Ti$_{2}$SiO$_{6}$ (space group P1) by DFT (r2SCAN) => formation energy -3.18 eV/atom
MgPdV$_{2}$O$_{6}$ (space group P1) by DFT (r2SCAN) => formation energy -2.23 eV/atom
PtCrTe2 (space group C2/m) by DFT (r2SCAN) => formation energy -0.28 eV/atom
Sc$_{2}$InTe$_{5}$ (space group C2/m), no spin by r2SCAN+rVV10 => formation energy -0.96 eV/atom
AlHTe (space group I2$_{1}$2$_{1}$2$_{1}$) by r2SCAN+rVV10 => formation energy -0.18 eV/atom
W$_{2}$Co$_{3}$Si Laves phase by DFT (r2SCAN) => formation energy -0.17 eV/atom
BaYAuSe3 (space group C2/m) by r2SCAN+rVV10 => formation energy -1.68 eV/atom
TiNb2MoAs4 (space group Pm) by DFT (r2SCAN) => formation energy -0.69 eV/atom
calcium carbonate (space group C2/c) by DFT (r2SCAN) => formation energy -2.19 eV/atom; vs experiment: CaCO3 (R-3c): formation enthalpy = -1207.6 kJ/mol (298 K)
Ag2GaAlO4 (space group Pbcn) by DFT (r2SCAN) => formation energy -1.80 eV/atom
CuInSn$_{2}$SiN$_{4}$ (space group Pm) by r2SCAN+rVV10 => formation energy -0.24 eV/atom
Cu$_{2}$SeO$_{6}$ (space group P$\bar{1}$) by r2SCAN+rVV10 => formation energy -0.65 eV/atom
MnScN$_{2}$ (space group P4/nmm) by DFT (r2SCAN) => formation energy -1.36 eV/atom
BeZnSnAs$_{2}$Po (space group P3m1) by r2SCAN+rVV10 => formation energy -0.19 eV/atom
NiFe5B16N16S6 (space group C2) by DFT (r2SCAN) => formation energy -1.13 eV/atom
MnTaNb$_{2}$S$_{6}$ (space group P1) by r2SCAN+rVV10 => formation energy -1.22 eV/atom